DFT results

compound & symmetry & system & theory & remark & result \\
\hline
clean Ge(100)-p(2×2) with buckled dimers & - & reaction MeOH → OMe* + H* (dissociative adsorption), 1.28 nm² cell & HSE06-D3(BJ)//r²SCAN+rVV10 & r2SCAN+rVV10 missed its lab check on barriers & activation energy from the adsorbed state 1.02 eV; transition-state energy relative to the separated reactants 0.21 eV; activation energy of the reverse reaction 1.31 eV \\
Ni2Al3 & P-3m1 & Br trapped at a vacancy of Al, the lowest of the inequivalent Al sites & r²SCAN+rVV10 on rescaled r²SCAN geometries & not checked against measurements; the lowest interstitial has a host atom off its site, which may take a high barrier to reach; includes the vacancy's move to another kind of site & common logarithm of the vacancy content per matrix atom that puts half of the Br in Br–vacancy complexes at 100 °C -46.5; common logarithm of the vacancy content per matrix atom that puts half of the Br in Br–vacancy complexes at 400 °C -26.0; common logarithm of the vacancy content per matrix atom that puts half of the Br in Br–vacancy complexes at 800 °C -16.4 \\
Si (silicon) & Fd-3m & substitutional Zn on the Si site at the 90° Shockley partial dislocation, Burgers vector 1/6⟨112⟩, line along ⟨110⟩, glide plane (111), core structure: glide set, with the double-period reconstruction, one defect per 15.4 Å of line & HSE06 on r²SCAN geometries & not checked against measurements & lowest-formation-energy charge state in the dislocation core, E$_{F}$ at midgap 0.00 e; most stable charge state in the bulk with the Fermi level at mid-gap -1 e; charge transition level ε(0/-1) at the dislocation core, relative to the bulk VBM 0.62 eV; charge transition level ε(-1/-2) at the dislocation core, relative to the bulk VBM 0.81 eV; bulk defect level (+1/0) above E$_{v}$ 0.04 eV; bulk defect level (0/-1) above E$_{v}$ 0.23 eV \\
surface reaction MoBr$_{4}$* + SiH$_{3}$* → MoBr$_{3}$* + SiH$_{3}$Br* on an Mo/Si-terminated (110) slab of tetragonal MoSi$_{2}$ & - & - & rev-vdW-DF2 & this method missed its lab check & energy barrier measured from the isolated adsorbed reactants 0.70 eV \\
Sn/Pd(111) (single adatom, B step, triangular microfacet) & - & - & PBEsol & the program warned about an electronic state & adatom energy at the step bottom relative to the terrace -0.875 eV \\
fifth transition state in the aqueous cleavage of the Si-N bond of Si(NH2)2(OH)-NHSiH3 (a cluster model of silicon nitride) by H3PO4 & - & 6 further explicit waters, etchant at 1 mol/L, associative path; at this point: 2 H transfers & B3LYP-D4/C-PCM & - & Si–N_LG distance (LG: leaving group) 1.857 Å; absolute value of the imaginary frequency 783 cm-1 \\
regular As-As bond with added NH near the interface of Al2O3 on As-terminated In0.5Ga0.5As(001) & - & 1.2 Å into the In0.5Ga0.5As from interface 1, the upper As-terminated (001) face of In0.5Ga0.5As against Al2O3 & HISS & one site in one model; shallow levels aren't counted; a lower structure may be missing; includes a wider rearrangement of the stack & charge state with minimum formation energy at the In$_{0.5}$Ga$_{0.5}$As VBM 1 e; charge state with the lowest formation energy for E$_{F}$ at the CBM of In$_{0.5}$Ga$_{0.5}$As 0.00 e \\
fluorinated monoclinic HfO2(-111), with 18.3 F per nm² & - & one impact of a neutral 50 eV Ne atom, incident along the normal, aimed at a point 0.1 Å from the highest Hf atom, on a line that passes 0.54 Å from F 1.8 Å above the top and 0.10 Å from Hf at the top, slab at 0 K & RPBE on r²SCAN geometries & not checked against measurements; one trajectory, not a mean & permanent energy change of the relaxed substrate and any sputtered or scattered species at rest, referenced to the unbombarded substrate and free projectile 7.33 eV \\